Calculated properties

| crystal | system | theory | remark | segregation energy from its most stable site in bulk CuAl2 (negative if bound) (mean per solute atom) [eV] |
|---|---|---|---|---|
| N at the asymmetric 31° grain boundary (-5 -3 4)/(-3 2 1) in θ-CuAl2 | lowest arrangement found, 3.63 solute atoms per nm² | RPBE | not checked against measurements; the solute changed the boundary's structure | -0.30 |